Pca2₁ ZrO₂ with 3.12% Al on cation sites and 1.56% H on anion sites, unstressed, one Zr₃₁AlO₆₃H special quasi-random structure, single-domain, long axis labelled 1, positive 3 along the polarization relative to the fluorite parent phase; PBEsol (remark: not checked against measurements); elastic constant C11 351 GPa; elastic constant C22 366 GPa; elastic constant C33 354 GPa; elastic constant C23 122 GPa; elastic constant C13 108 GPa; elastic constant C12 139 GPa
amorphous In-Ga-Zn oxide (In:Ga:Zn = 2:1:2), O atom (bonded to 2 In, 1 Ga and 1 Zn; 3.39 Å from the defect) at an O vacancy holding one H (charge -1; as H on metal; the missing O was bonded to 3 In and 1 Ga; nearest metals Ga at 1.8 Å, In at 2.2 Å, In at 2.4 Å, In at 2.5 Å and Ga at 3.4 Å); HSE06 on r2SCAN geometries (remark: such values missed their lab check; a learned potential made the glass; it may ionize in a larger cell; metals trap two of the electrons, and in HSE06 such forms are almost never as stable as charge +1; the sign means little, as η is near 1); quadrupole coupling C_Q of ¹⁷O -1.33 MHz
In-Ga-O in the amorphous phase (In:Ga at. ratio 2:1), In atom (bonded to 5 O; to 4 O without the defect; 3.59 Å from the defect) at an O vacancy holding two H (charge +2; as one H on metal and a hydroxyl; the missing O was bonded to 1 In and 2 Ga; nearest metals Ga at 1.8 Å, Ga at 2.0 Å, In at 2.6 Å, In at 3.3 Å and In at 3.3 Å); r²SCAN (remark: not checked against measurements; a learned potential made the glass; includes a lasting rearrangement of the glass; without the cell's charged background, about 0.2 eV higher per unit of positive charge; with the core hole its sign may differ); initial-state In 1s binding-energy shift (relative to its element's mean in the defect-free film) 0.48 eV; initial-state In 1s binding-energy shift (relative to the same atom without the defect) 0.29 eV
amorphous In-Ga-Zn-O (In:Ga:Zn = 1:2:1), Ga atom (bonded to 4 O; 3.70 Å from the defect) at an O vacancy holding one H (charge -1; as H on metal; the missing O was bonded to 1 In, 1 Ga and 1 Zn; nearest metals In at 1.6 Å, Zn at 1.9 Å, Ga at 2.1 Å, Ga at 3.1 Å and Ga at 3.3 Å); r²SCAN (remark: not checked against measurements; a learned potential made the glass; it may ionize in a larger cell; metals trap two of the electrons, and in HSE06 such forms are almost never as stable as charge +1; includes a lasting rearrangement of the glass; without the cell's charged background, about 0.2 eV higher per unit of positive charge; with the core hole its sign may differ); initial-state Ga 1s binding-energy shift (relative to its element's mean in the defect-free film) 0.10 eV; initial-state Ga 1s binding-energy shift (relative to the same atom without the defect) 0.00 eV
pristine titanium (0001) substrate, C atom (in C5H7O; bonded to 2 C, and to 3 Ti of the surface) of reacted acetylacetone (enol) (split into C5H7O (on Ti), O (on Ti) and H (on Ti)), coverage 0.84 × 10¹⁴ cm⁻²; r2SCAN+rVV10 (remark: other products may be lower); shortest bond length C-C 1.40 Å; longest bond length C-C 1.51 Å; shortest bond length C-Ti (to the surface) 2.13 Å; longest bond length C-Ti (to the surface) 2.68 Å; height above the adsorbate-free surface's top heavy atom 1.7 Å
dysprosium(III) oxide (space group Ia-3), Re incorporated on the Dy sublattice, at the 8a Wyckoff position, CN = 6 (O), d_avg = 2.28 Å, growth conditions most favourable for incorporation, Δμ(Re) = 0 eV, Δμ(Dy) = -5.42 eV, zero = pure element; r2SCAN with HSE06 band edges (remark: the defect may not keep this charge in a larger cell; the guest's 4f shell is frozen; not checked against measurements); formation energy with Fermi level at valence band top (charge -2) 13.51 eV
Ir at the coincidence interface of Cu(111) with N-terminated TiN(111), one solute atom per 0.66 nm², matched at 4:3 surface cells, rotated by 30°, TiN strained by -2.4% and -2.4%; PBEsol (remark: the same calculation in r2SCAN missed its lab check; an idealized interface, with no sites tried inside the TiN); Rice-Wang change in the work of separation per solute atom (negative if embrittling) (solute on the TiN fracture surface) 1.33 eV
N substituting for O near the a-Al₂O₃/a-InGaZn₄O₇ interface, z = 2.3 Å into a-Al₂O₃ (z = 0 at interface 1), bonding neighbors: 4 Al; r²SCAN (remark: one site in one model; a metastable level in HSE06; includes a wider rearrangement of the stack; not converged with the cell's size; its depth differs with its charge; the same calculation in HSE06 missed its lab check); transition level above valence band of amorphous InGaZn4O7 (+3/+2) 1.20 eV